Calculated properties

- Si(110) surface with H termination, reaction GeH3(g) + H* → GeH4(g) (abstraction by a radical) at a surface Si atom, cell cross-section 1.25 nm² parallel to the surface: r2SCAN+rVV10 (remark: not checked against measurements) precursor-state adsorption energy before reaction (negative = bound) -0.18 eV, overall reaction energy, from separated reactants to separated products -0.26 eV, pre-desorption reaction energy, from separated reactants to adsorbed products -0.42 eV, desorption energy of the gaseous product 0.15 eV
- H-covered Si0.5Ge0.5(001)-2×1, strained to the lattice of Si (−2.0%), reaction Si2H6(g) + H* → SiH3* + SiH4(g) (exchange with a surface group; the molecule's Si atom gives one of its own H atoms to the leaving group, and takes the surface's) at a surface Si atom, 2.36 nm² cell: ωB97M-V//r2SCAN+rVV10 (remark: not checked against measurements; one random arrangement of the alloy) precursor-state adsorption energy before reaction (negative = bound) -0.50 eV, overall reaction energy, from separated reactants to separated products -0.33 eV, pre-desorption reaction energy, from separated reactants to adsorbed products -0.54 eV, desorption energy of the gaseous product 0.21 eV
- a-SiO2 surface, F surface density 4.1 nm⁻², ligand transfer F* + SiHCl(CH3)2 → Cl* + SiHF(CH3)2, which hands Cl to a top Si atom (originally bonded to 3 O and 1 F), simulation cell with a 1.45 nm² cross-section parallel to the surface: RPBE//r2SCAN+rVV10 (remark: not checked against measurements; one patch of a glass that a learned potential made) adsorption energy of the unreacted molecule (negative = exothermic) 0.49 eV, net reaction energy including product desorption, relative to the separated reactants 0.19 eV, energy of the adsorbed product state with respect to the separated reactants 1.08 eV, product desorption energy -0.89 eV
- 4H-SiC(0001) with bilayer-height steps and H termination away from the reaction site, reaction SiHCl3(g) → SiCl3* + H* (dissociative adsorption; SiCl3 goes to the C atom and H to the Si atom) at an atom of a step's edge and the lower terrace's nearest (bare C and bare Si), cell cross-section 2.62 nm² parallel to the surface: RPBE//r2SCAN+rVV10 (remark: not checked against measurements) precursor-state adsorption energy before reaction (negative = bound) 0.21 eV, reaction energy relative to the separated reactants -1.33 eV